[HSE06 with spin-orbit coupling where it matters, at 300 K] lead zirconate titanate 50/50 (Pb2ZrTiO6) (P4mm): HSE06 hole DOS mass = 0.97 m_e
[HSE06 with spin-orbit coupling where it matters, at 300 K] In3AsP2 (Cc): HSE06 hole DOS mass = 0.66 m_e
[HSE06 with spin-orbit coupling where it matters, at 300 K] AlCdCuS3 (Cm): HSE06 hole DOS mass = 2.94 m_e
[HSE06 with spin-orbit coupling where it matters, at 300 K] ZnSiAsP (Cc): HSE06 hole DOS mass = 0.38 m_e
[HSE06 with spin-orbit coupling where it matters, at 300 K] CdMgO2 (R-3m): HSE06 hole DOS mass = 9.53 m_e, m*_DOS,e (HSE06) = 0.26 m_e
[HSE06 with spin-orbit coupling where it matters, at 300 K] Ga8O18B4 (Cm): HSE06 hole DOS mass = 16.28 m_e
[HSE06 with spin-orbit coupling where it matters, at 300 K] AlAgSeS (Cc): HSE06 hole DOS mass = 1.73 m_e
[HSE06 with spin-orbit coupling where it matters, at 300 K] Sn4TiO10 (P-42_1m), carriers: holes: HSE06 hole DOS mass = 2.68 m_e
[HSE06 with spin-orbit coupling where it matters, at 300 K] AgIn2AsS2 (I-4m2): HSE06 hole DOS mass = 0.68 m_e